DFT results

hydroxylated α-cristobalite SiO2(101) (single silanols, 4.9 OH/nm²), band of the antisymmetric C-H stretch of CH3 bonded to N (the lower in wavenumber of 2 such; 6 modes per cell) at the reacting site after the step Ge-O-H* + Hf(NMe2)4 → Ge-O-Hf(NMe2)3* + HNMe2 (earlier: GeCl4 binds at O-H and loses Cl as HCl, then H2O replaces the grafted group's Cl with OH, releasing HCl (three times)), cell area 1.6 nm² by r2SCAN+rVV10 (remark: the product may have lower forms) -> average length of the stretching bonds 1.101 Å, bond-projected interatomic force constant in Cartesian coordinates 27.4 eV/Å²
monoclinic hafnium(IV) oxide in P2_1/c, #14, nearest-neighbor Zr_Hf–Si_Hf pair, charge +1, spin 1/2, about C1 symmetry, nucleus: O with 3 Hf at 2.07 to 2.18 Å and 1 O at 2.18 Å, with the most spin by HSE -> isotropic hyperfine parameter a for ¹⁷O -73.8 MHz, ¹⁷O dipolar hyperfine coupling T (A∥ = a_iso + 2T) -81.3 MHz, oxygen-17 quadrupole coupling constant (QCC) -7.32 MHz, EFG asymmetry parameter η 0.04, net unpaired spin inside the atomic Voronoi polyhedron 0.498 electrons, N_s↑ − N_s↓ in the atom's PAW sphere 0.012 electrons